DFT results

The N$_{\mathrm{i}}$ defect in wurtzite BeO (lowest-energy state along the hop path) was studied in r²SCAN (remark: not checked against measurements), where its relaxation volume in charge state -1 with the Fermi level at the valence band maximum equals 14.9 Å^3 and its V$_{rel}$ (q = -1, E$_F$ = CBM) equals 7.0 Å^3.